Calculated properties

Q: What does r2SCAN give for hexagonal Au1 Hf6 Sn2 (P-62m, #189)?
A: The permittivity at 633 nm (ε1) is -0.20 and the permittivity at 633 nm (ε2) is 23.

Q: What does r2SCAN give for hexagonal ordered Mo2Sn0.5Ge0.5C (P-6m2, #187)?
A: The permittivity at 633 nm (ε1) is -7.2 and the permittivity at 633 nm (ε2) is 22.

Q: What does r2SCAN give for tetragonal ordered Ti2Ga0.5Al2.5 (P4/m, #83)?
A: The permittivity at 633 nm (ε1) is 0.42 and the permittivity at 633 nm (ε2) is 19.

Q: What does r2SCAN give for orthorhombic Au5 Ba2 Zn5 (Amm2, #38)?
A: The permittivity at 633 nm (ε1) is -8.8 and the permittivity at 633 nm (ε2) is 16.

Q: What does r2SCAN give for tetragonal Au4 Ga1 La2 Zn3 (P-4m2, #115)?
A: The permittivity at 633 nm (ε1) is -10 and the permittivity at 633 nm (ε2) is 15.

Q: What does r2SCAN give for orthorhombic Ba2 In6 Pd1 Rh1 (Immm, #71)?
A: The permittivity at 633 nm (ε1) is -6.6 and the permittivity at 633 nm (ε2) is 26.

Q: What does r2SCAN give for YNb6Sn6 (P6/mmm)?
A: The permittivity at 633 nm (ε1) is 2.1 and the permittivity at 633 nm (ε2) is 19.

Task: estimate the r²SCAN+rVV10 result for monoclinic Cu2 Hg1 S2 Sn1 Te2 (C2, #5).
Answer: permittivity at 633 nm (ε1) 8.3 and permittivity at 633 nm (ε2) 7.2

Task: estimate the r2SCAN result for tetragonal Cu1 Rh1 Sn4 (I4/mcm, #140).
Answer: permittivity at 633 nm (ε1) -3.8 and permittivity at 633 nm (ε2) 32

Q: What does r2SCAN give for Sc5NbC4 (C2/m)?
A: The permittivity at 633 nm (ε1) is -1.1 and the permittivity at 633 nm (ε2) is 15.

Q: What does r2SCAN give for tetragonal Ca2 In3 Y1 (P4/mmm, #123)?
A: The permittivity at 633 nm (ε1) is -2.8 and the permittivity at 633 nm (ε2) is 23.

Q: What does r2SCAN give for hexagonal Ca1 Cu1 Si1 (P6_3/mmc, #194)?
A: The permittivity at 633 nm (ε1) is -10 and the permittivity at 633 nm (ε2) is 14.

Task: estimate the r2SCAN result for YbAg (Pnma).
Answer: permittivity at 633 nm (ε1) -11 and permittivity at 633 nm (ε2) 11

Task: estimate the r²SCAN+rVV10 result for rhombohedral In1 Pd3 Sb8 (R-3, #148).
Answer: permittivity at 633 nm (ε1) 1.3 and permittivity at 633 nm (ε2) 34

Task: estimate the r2SCAN result for Sr2PtIrN2 (Pmmm).
Answer: permittivity at 633 nm (ε1) -0.68 and permittivity at 633 nm (ε2) 4.4

Task: estimate the r2SCAN result for TaCuSi (Pnma).
Answer: permittivity at 633 nm (ε1) 5.4 and permittivity at 633 nm (ε2) 16

Task: estimate the r2SCAN result for hexagonal In3 Pd3 Sr1 (P6_3/m, #176).
Answer: permittivity at 633 nm (ε1) -12 and permittivity at 633 nm (ε2) 16

Task: estimate the r2SCAN result for orthorhombic Fe1 Os1 Sc1 (Imma, #74).
Answer: permittivity at 633 nm (ε1) -2.8 and permittivity at 633 nm (ε2) 26

Q: What does r2SCAN give for hexagonal Ru3 W1 (P-6m2, #187)?
A: The permittivity at 633 nm (ε1) is -7.0 and the permittivity at 633 nm (ε2) is 44.

Q: What does r2SCAN give for monoclinic Hf1 N5 Zr5 (C2/m, #12)?
A: The permittivity at 633 nm (ε1) is -10 and the permittivity at 633 nm (ε2) is 19.

Task: estimate the r2SCAN result for tetragonal Au1 Ni1 Zr1 (I4mm, #107).
Answer: permittivity at 633 nm (ε1) 18 and permittivity at 633 nm (ε2) 19

Task: estimate the r2SCAN result for cubic Ba1 Mg3 Rh1 (Pm-3m, #221).
Answer: permittivity at 633 nm (ε1) 5.9 and permittivity at 633 nm (ε2) 12

Task: estimate the r2SCAN result for orthorhombic Ir1 Sn1 Y3 (Cmcm, #63).
Answer: permittivity at 633 nm (ε1) 0.54 and permittivity at 633 nm (ε2) 18

Task: estimate the r2SCAN result for orthorhombic Ag1 Ba4 Zn3 (Pmm2, #25).
Answer: permittivity at 633 nm (ε1) -8.6 and permittivity at 633 nm (ε2) 13